crystal; space group; case; method; result
orthorhombic NiMnO2(OH); Cmc2_1, #36; -; r2SCAN+U; "maximum sphere-projected spin moment 3.30 μB; total energy of the lowest non-AM ordering minus that of the lowest AM ordering -14 meV per magnetic atom"
Ni3CoSe8; C2/m; -; r2SCAN+rVV10; "volume-normalised absorption cross-section of a small spherical particle in water over 400–700 nm 17 μm²/μm³; volume-normalised absorption cross-section of a small spherical particle in water over 700–1350 nm 4.5 μm²/μm³"
monoclinic CoPdP2O7; C2, #5; -; HSE06; computed min. direct gap 2.67 eV
InSnTe2; R-3m; 119Sn Mössbauer spectrum; r2SCAN+rVV10; "tin isomer shift referenced to SnO2 or CaSnO3 3.36 mm/s; quadrupolar splitting for Sn 0.05 mm/s; electric field gradient Vzz at Sn -0.62 ×10²¹ V/m²; (Vxx − Vyy)/Vzz at the Sn site 0.00"